Simulation summary

Calculations on the (10-10) face of Al3PAs2 (space group P63mc, hexagonal) (3.4 Å thick film) with DFT-HSE06 yield a conduction band minimum below the vacuum level of 2.8 eV.

With DFT-PBEsol, we obtain for the (1 0 0) face of ordered CdS0.6Te0.4 (space group Imm2, orthorhombic) (4.3 Å thick film) a conduction band minimum below the vacuum level of 3.6 eV.

Calculations on S substituting for Se (S_Se) (3-fold site) in a sheet of Bi2Se2Te (12.5% S substitution) with DFT-r2SCAN (remark: doubtful) yield a conduction band minimum below the vacuum level of 4.4 eV.

With GAM, we obtain for the (100) surface of Cd5Se4Te (space group I-4) (14.6 Å film) a conduction band minimum below the vacuum level of 4.6 eV.

With DFT-HSE06, we obtain for the (11-20) face of TlNiGaF6 (space group P312, trigonal) (5.2 Å thick film) a conduction band minimum below the vacuum level of 2.3 eV.

Calculations on the (11-20) face of ordered Cd0.6Hg0.4Se0.2Te0.8 (space group R3m, rhombohedral) (6.8 Å thick film) with N12-SX yield a conduction band minimum below the vacuum level of 3.6 eV.

Calculations on the (0 1 0) face of ordered Mg0.4Cd0.6S0.2Te0.8 (space group Cm, monoclinic) (9.0 Å thick film) with vdW-DF2 yield a conduction band minimum below the vacuum level of 4.2 eV.

Calculations on a (100) slab of HgTlCl (~9 Å thick, indexed on the ordered crystal's axes, outermost Cl replaced by Br) with SCAN+rVV10 yield a conduction band minimum below the vacuum level of 4.0 eV.

Calculations on the (11-20) face of CsNaPH (space group P3m1, trigonal) (5.1 Å thick film) with DFT-PBEsol yield a conduction band minimum below the vacuum level of 1.5 eV.

Calculations on a sheet of Hf4ZrS4Se6 (space group Cm) (1 layer) with r2SCAN+rVV10+SOC yield a conduction band minimum below the vacuum level of 5.1 eV.

Calculations on a freestanding sheet of FeGeOSe (space group Pca21, orthorhombic) (layer number N = 1) with DFT-HSE06 (remark: not the ground state) yield a conduction band minimum below the vacuum level of 3.4 eV.

Calculations on the (010) surface of K4ThO4 (space group C2/m) (5.6 Å film) with DFT-PBEsol yield a conduction band minimum below the vacuum level of 1.6 eV.

Calculations on the (1 1 0) face of LiO (space group Pnma, orthorhombic) (7.9 Å thick film) with TASK yield a conduction band minimum below the vacuum level of 0.7 eV.

Calculations on the (100) surface of CaBi2F8 (space group I4/mmm) (8.4 Å film) with r2SCAN+SOC yield a conduction band minimum below the vacuum level of 4.0 eV.

With DFT-PBEsol, we obtain for the (1 1 0) face of SrHN (space group I4mm, tetragonal) (10.6 Å thick film) a conduction band minimum below the vacuum level of 1.3 eV.

With DFT (LDA), we obtain for the (0 1 0) face of Sn2Si5C (space group Cm, monoclinic) (3.9 Å thick film) a conduction band minimum below the vacuum level of 4.4 eV.

Calculations on the (100) surface of In5PAs2Sb2 (space group I-4m2) (8.8 Å film) with DFT-PBEsol yield a conduction band minimum below the vacuum level of 4.0 eV.

Calculations on a freestanding sheet of NbS2Br2 (space group C2/m, monoclinic) (layer number N = 1) with HSE06+D3 yield a conduction band minimum below the vacuum level of 3.6 eV.

With rVV10, we obtain for a freestanding sheet of HfSnPtSe6 (space group Cm, monoclinic) (2-layer) (remark: doubtful) a conduction band minimum below the vacuum level of 5.0 eV.

With DFT-HSE06, we obtain for the (1 1 0) face of Cd2OSe (space group I-42d, tetragonal) (7.9 Å thick film) a conduction band minimum below the vacuum level of 4.4 eV.

Calculations on a sheet of NbSe2Cl2 (space group P-1) (2 layers) with rev-vdW-DF2 yield a conduction band minimum below the vacuum level of 4.3 eV.

With DFT (LDA), we obtain for the (010) surface of Rb2H2Te (space group C2/c) (8.9 Å film) a conduction band minimum below the vacuum level of 1.7 eV.

Calculations on Sb substituting for Te (Sb_Te) in a sheet of ordered MoS0.5SeTe0.5 (12.5% Sb substitution) with DFT (LDA) (remark: doubtful) yield a conduction band minimum below the vacuum level of 5.2 eV.

Calculations on a (010) slab of Cu2SiS3 (~11 Å thick, indexed on the ordered crystal's axes, outermost S replaced by Se) with DFT-HSE06 yield a conduction band minimum below the vacuum level of 4.0 eV.

With rVV10, we obtain for a sheet of GeO (space group Imm2) (1 layer) a conduction band minimum below the vacuum level of 2.9 eV.

Calculations on the (10-10) face of Tl2ZrF6 (space group P-3m1, trigonal) (10.5 Å thick film) with vdW-DF3-opt2 yield a conduction band minimum below the vacuum level of 2.4 eV.

With WC, we obtain for the (1 0 0) face of BaMgSnAs2 (space group Cmc21, orthorhombic) (9.1 Å thick film) a conduction band minimum below the vacuum level of 2.4 eV.

With rev-vdW-DF2, we obtain for a freestanding sheet of Sb3AsSe6 (space group P21/m, monoclinic) (2-layer) a conduction band minimum below the vacuum level of 4.6 eV.

Calculations on the (11-20) face of LaAuSn (space group P63mc, hexagonal) (4.8 Å thick film) with HSE03 yield a conduction band minimum below the vacuum level of 3.4 eV.

Calculations on the (0 0 1) face of InNbO4 (space group P2/c, monoclinic) (10.3 Å thick film) with optB86b-vdW yield a conduction band minimum below the vacuum level of 4.2 eV.

With HISS, we obtain for the (1 1 0) face of K3BP2 (space group C2/c, monoclinic) (12.3 Å thick film) a conduction band minimum below the vacuum level of 1.2 eV.

With DFT-PBEsol, we obtain for the (110) surface of BeO (space group F-43m) (13.4 Å film) a conduction band minimum below the vacuum level of 1.4 eV. Experiment gives BeO (P63mc) an electron affinity of 1.5 eV.